Simulation summary

1. V_O–2H complex near the a-Al2O3/β-Ga2O3(-201) interface, at a depth of 0.7 Å in amorphous Al2O3 from interface 2: r2SCAN meta-GGA (remark: one site in one model; shallow levels aren't counted; the passivant doesn't stay bonded at the defect; its depth differs with its charge) favored defect charge state with the Fermi level at EV of β-Ga2O3 4 e, stable charge state at EF = CBM of β-Ga2O3 2 e